{"compound": "Ba2CuO3", "space_group": "Immm", "system": "substitutional Ti on the Ba site, 1 of 10 replaced", "method": "DFT-HSE06", "density of electronic states g(E) within roughly 0.4 eV on either side of the Fermi level [states/eV per atom]": 0.001, "total magnetization of the cell [μB]": 1, "max. atomic spin moment ms [μB]": 0.669}
{"compound": "Ta3NbV2C6", "space_group": "P4mm", "system": "neutral vacant vanadium site (site 2 of 2), supercell size: 48 atoms", "method": "DFT (LDA)", "density of electronic states g(E) within roughly 0.4 eV on either side of the Fermi level [states/eV per atom]": 0.377}